Q: What does HISS give for H interstitial (H_i) near the interface, m-HfO₂(001) on a-SiO₂ (0.6 Å into the monoclinic HfO2 from interface 2, bonded to 1 O at charge +2, bonded to 1 Hf + 1 Si at charge -1) (remark: one site in one model; its depth differs with its charge; the same calculation in HSE06 missed its lab check)?
A: The thermodynamic transition level ε(+2/+1) referenced to the valence band maximum of monoclinic HfO₂ is 0.12 eV and the thermodynamic transition level ε(+1/-1) referenced to the valence band maximum of monoclinic HfO₂ is 4.84 eV.